Computed values

At the r²SCAN level, MoSi2-type Au2Al shows an a-axis lattice constant of 3.336 Å and a c-axis lattice parameter of 8.827 Å.

At the LAK level, CsRbIn2Br4 (No. 5) shows a harmonic mean of the directional hole effective masses of 0.718 m0.

At the MACE-MPA-0 (machine-learned potential) level, Mg2CdZnO4 (No. 156) shows a G_VRH of 32.39 GPa, an isotropic Young's modulus in the Voigt–Reuss–Hill (VRH) scheme of 88.21 GPa, a second-order elastic constant C11 of 150.2 GPa, a second-order elastic constant C12 of 81.18 GPa, a second-order elastic constant C13 of 82.49 GPa and a second-order elastic constant C33 of 165.7 GPa.

At the r²SCAN level, KNaSrCaBr6 (No. 146) shows a G_VRH of 7.72 GPa, an isotropic Young's modulus in the Voigt–Reuss–Hill (VRH) scheme of 20.62 GPa, a second-order elastic constant C11 of 30.83 GPa, a second-order elastic constant C12 of 16.92 GPa, a second-order elastic constant C13 of 16.68 GPa and a second-order elastic constant C33 of 27.18 GPa.

According to HSE, a (10-10) slab of BaPdAg2In4 (No. 166) (6.7 Å film) has a calculated E_gap of 0.00 eV.

According to HISS, HfZrS2Te2 (Cm) has a calculated E_gap of 0.54 eV.

At the DFT-LDA level, a neutral Pb-on-Se antisite defect in Pb7S2Se2Te3 (No. 2) (28-atom cell, from the pure elements) (remark: doubtful: it includes the strain energy of another functional's geometry) shows a defect formation enthalpy ΔHf of 2.59 eV.

At the GGA-PBEsol level, neutral interstitial N in Y2Sc5GaN8 (No. 21) (32-atom cell) (remark: doubtful: the result may have an error that comes from the set-up or the analysis) shows a maximum site-projected spin moment of 0.175 μB.

According to WC, Pt incorporated on the Ir sublattice in IrAl6Si2 (No. 157) (1 in 6) (remark: doubtful) has a near-Fermi-level density of states (DOS, window half-width ≈ 0.4 eV) of 0.272 states/eV per atom.

According to GGA-PBEsol, Fe2Co3Ga (P-3m1) has an incompressibility of 214 GPa.

At the GGA-PBEsol level, a (001) slab of EuIrSn2 (No. 63) (11.2 Å film) shows a surface energy σ of 1.10 J m⁻².

At the HISS level, Mg3ZrAu2 (No. 26) shows a near-Fermi-level density of states (DOS, window half-width ≈ 0.4 eV) of 0.402 states/eV per atom.

At the r²SCAN level, SrPt2InSb (No. 11) shows an atomic volume of 23.2 A^3/atom.

At the PET-MAD-S 1.6 (machine-learned potential) level, a neutral Sc vacancy in Sc2HfB6 (P6/mmm) (27-atom cell, from the pure elements) shows a defect formation enthalpy ΔHf of 4.74 eV.

At the PET-OMAD-S (machine-learned potential) level, Bi incorporated on the S sublattice in a sheet of TaS2 (tantalum disulfide) (1 in 24) shows a substitution energy E_sub of 2.31 eV.

According to GGA-PBEsol, a (110) slab of RuIr4 (No. 87) (8.5 Å film) has a surface energy σ of 3.67 J m⁻².

At the GGA-PBEsol level, Sc2HfGe2 (P4/mbm) shows a calculated E_gap of 0.00 eV.

At the r²SCAN level, the (010) surface of La2CuSn6 (Amm2) (8.9 Å film) shows an average nearest-neighbor distance of 2.835 Å, a distance between the top and bottom atomic planes of the slab of 7.590 Å and a closest atom–atom distance of 2.537 Å.

At the PET-OMat-S (machine-learned potential) level, ScAuGa (No. 189) shows a formation energy of -0.74 eV atom⁻¹.

At the TASK level, a (001) slab of FrGaS2 (No. 15) (10.9 Å film) shows a calculated E_gap of 4.20 eV.

At the r²SCAN level, Ti6ZnTe2 (P-62m) shows an a-axis lattice constant of 7.076 Å, a c-axis lattice parameter of 3.721 Å, a volumetric mass density of 6.255 g/cm3, an average nearest-neighbor distance of 2.670 Å and a closest atom–atom distance of 2.509 Å.

At the GGA-PBEsol level, LaNi3Si2 (P63/mmc) shows a formation energy of -0.73 eV atom⁻¹.

According to PET-OMAD-S (machine-learned potential), LaAgZn2 (No. 62) has a G_VRH of 30.43 GPa, an isotropic Young's modulus in the Voigt–Reuss–Hill (VRH) scheme of 79.78 GPa, a VRH Poisson's ratio of 0.311, a polycrystalline longitudinal sound velocity of 3.765 km s⁻¹, an isotropic aggregate VS of 1.973 km s⁻¹ and a Debye temperature from elastic constants of 241.9 K.

At the r2SCAN+D3(BJ) level, HfZrTiTe6 (No. 8) shows an atomic volume of 29.5 A^3/atom.